| Crystal | Symmetry | Method | Result |
|---|---|---|---|
| Ce5Ga2Ge | I4/mcm | r²SCAN | formation energy from the elements -0.58 eV/atom |
| monoclinic Zn2BiLi3O6 | C2/m, No. 12 | r²SCAN | magnetic moment 0.00 Bohr magnetons per atom |
| tetragonal TaTiGaO6(110) surface | P42nm, No. 102 | r²SCAN | surface formation energy 0.83 J/m^2 |
| rhombohedral AlLiK2H6 | R-3m, No. 166 | HSE06 | calculated band gap E_g 3.70 eV |
| monoclinic Ti8Pb8O23 | Pm, No. 6 | r²SCAN+U | formation energy from the elements -2.48 eV/atom |
| rhombohedral Zr7Ba2O16 | R-3, No. 148 | r²SCAN | formation energy from the elements -3.65 eV/atom |
| monoclinic Ba2SiTe4 | P21/m, No. 11 | the RPA on formation and cohesion (on r²SCAN's orbitals) | E_f (RPA) -1.27 eV/atom; E_coh (RPA) 3.69 eV/atom |
| orthorhombic Al9Co3Y2 | Cmcm, No. 63 | derived from r²SCAN and from the RPA on formation and cohesion (on r²SCAN's orbitals) | RPA formation energy minus that of the density functional -0.046 eV/atom |
| Sc5SbSe4 | Immm | r²SCAN+rVV10 | magnetic moment 0.00 Bohr magnetons per atom |
| ScAuGe | P63mc | the RPA on the bulk modulus (on r²SCAN's orbitals) | bulk modulus in the random-phase approximation 115 GPa |
| cubic NiMgSc4 | F-43m, No. 216 | r²SCAN | mass per unit volume 3.37 g/cc; E_hull (compound itself excluded from the hull) 17 meV atom⁻¹; E_coh 3.91 eV/atom; density of states at the Fermi level 0.98 per eV per atom |
| SrMoO3 | Imma | r²SCAN | magnetic moment 0.00 Bohr magnetons per atom |